DFT results

We ran r²SCAN+rVV10 on AlB5N5Sb (space group P-6m2) and found that its energy of formation is 2.32 eV per atom.